Calculated properties

We ran DFT (r2SCAN) on Mo2Re2S5TeSe2 [Pm] and found that its N(E) within ~0.4 eV of E_F is 0.420 states/eV per atom.